(100)-oriented Hg<sub>4</sub>ZnSe<sub>2</sub>Te<sub>3</sub> surface in Imm2, thickness t = 8.9 Å by DFT-PBEsol -> ionisation energy 4.99 eV
(010)-oriented ordered Cd<sub>0.25</sub>Zn<sub>0.75</sub>Te surface in Cm, thickness t = 10.9 Å by DFT-r2SCAN -> ionisation energy 5.45 eV
LaVO4 in I41/a, (001) surface, 11.9 Å film by DFT (LDA) -> ionisation energy 7.10 eV
Rb2CdSbH in P21/m, (010) surface, 9.4 Å film by DFT-HSE06 -> ionisation energy 3.16 eV
(10-11)-oriented WN<sub>2</sub> surface in P6<sub>4</sub>22, thickness t = 11.9 Å by DFT-r2SCAN -> ionisation energy 4.91 eV
MgPb<sub>2</sub>I<sub>6</sub> in C2/m, ultrathin sheet, 2 ML by HSE06+D3 -> ionisation energy 6.63 eV
CaGeSeO6 in P312, (11-20) surface, 7.3 Å film by HISS+SOC -> ionisation energy 9.02 eV
Na5Cl4Br in C2/m, (010) surface, 8.0 Å film by DFT-HSE06 -> ionisation energy 7.02 eV
LiAuH2 in R-3m, (11-20) surface, 11.0 Å film by DFT-r2SCAN -> ionisation energy 4.90 eV
(11-20)-oriented Sc<sub>2</sub>CS surface in P6<sub>3</sub>/mmc, thickness t = 3.4 Å by DFT-HSE06 -> ionisation energy 4.63 eV
CaZnSbH in R3m, (11-20) surface, 4.3 Å film by DFT-r2SCAN -> ionisation energy 4.62 eV
In2PSb in Cm, (010) surface, 8.8 Å film by DFT-r2SCAN -> ionisation energy 5.08 eV
Na2PtS2 in Cmc21, (100) surface, 3.6 Å film by DFT-HSE06 -> ionisation energy 4.56 eV
MgF<sub>2</sub>, (110)-oriented slab, about 10 Å thick, with hydrogen in place of the outermost fluorine by HISS -> ionisation energy 7.11 eV
BaCaHgBi2 in Cmc21, (010) surface, 9.3 Å film by DFT-HSE06 -> ionisation energy 2.25 eV
(100)-oriented BeAg2SnS4 surface in I-4, no. 82, 14.1 Å slab by HISS -> ionisation energy 6.38 eV